DFT results

EuBS3O12 [C2/c] by r2SCAN => bulk modulus 50 GPa
Ag2BiSnSe4 [R3m] by r2SCAN => EFG tensor eigenvalue Vzz for Bi 5.59 ×10²¹ V/m², quadrupole asymmetry parameter for bismuth 0.00, magnitude of CQ(Bi) 57.0 MHz, highest NQR transition frequency for Bi 9.51 MHz, EFG tensor eigenvalue Vzz for Sn 1.08 ×10²¹ V/m², quadrupole asymmetry parameter for tin 0.00
K2LiAsBr6 [R-3] by r²SCAN+rVV10 => average volume of potassium atoms by Bader partitioning 22.7 Å^3, average volume of lithium atoms by Bader partitioning 3.9 Å^3, average volume of arsenic atoms by Bader partitioning 15.5 Å^3, average volume of bromine atoms by Bader partitioning 37.5 Å^3
LiMg2Rh [Fm-3m] by r2SCAN => intraband plasma frequency 6.12 eV, vF,rms 8.37 ×10⁵ m/s, figure of merit ρ0λ 11.4 ×10⁻¹⁶ Ω m²